RPBE predicts that InN (space group P63mc) (wurtzite structure, in shear on (0001) along [2-1-10], other stresses relaxed) (remark: not checked against measurements) has an engineering shear strain γ_m corresponding to the stress maximum of 28 %.

DFT-r2SCAN predicts that AlAs (space group F-43m) (under (111)[-1-12] shear, all other stress components relaxed) (remark: not checked against measurements; in r2SCAN an instability sets in before the peak) has an engineering shear strain γ_m corresponding to the stress maximum of 31.5 %.

DFT-r2SCAN predicts that Co (space group P63/mmc) (under (0001)[1-100] shear, all other stress components relaxed) (remark: not checked against measurements; this functional wrongly puts hcp cobalt above fcc, which may make its peak early) has an engineering shear strain γ_m corresponding to the stress maximum of 8.8 %.

DFT-PBEsol gives CuI (space group F-43m) (under (111)[1-10] shear, all other stress components relaxed) (remark: not checked against measurements; another distortion may set in much earlier) an engineering shear strain γ_m corresponding to the stress maximum of 38.5 %.

DFT-r2SCAN gives RhSi (space group P213) (B20 structure, shear on the (001) plane in the [110] direction, all other stress components relaxed to zero) (remark: not checked against measurements) an engineering shear strain γ_m corresponding to the stress maximum of 21 %.

DFT-PBEsol predicts that Ru (space group Fm-3m) (under (111)[11-2] shear, all other stress components relaxed) (remark: not checked against measurements; in r2SCAN an instability sets in before the peak) has an engineering shear strain γ_m corresponding to the stress maximum of 21 %.

RPBE gives PtSi (space group Pnma) (MnP-type cell with c > a > b, [010] shear loading on (101), otherwise stress-free) (remark: not checked against measurements; in r2SCAN the structure is unstable, or nearly so, even before it's strained; earlier instabilities weren't tested) an engineering shear strain γ_m corresponding to the stress maximum of 15.8 %.